According to r2SCAN meta-GGA, Li2O4Zn3 (P-4m2) has a volume of 10.5 Å³/atom.
According to r2SCAN meta-GGA, TiW2B6 (R-3m) has a volume of 8.9 Å³/atom.
At the r2SCAN meta-GGA level, Hf2AlN (R-3m) shows a volume of 15.7 Å³/atom.
At the r2SCAN meta-GGA level, HfTa2 (I4/mmm) shows a volume of 19.5 Å³/atom.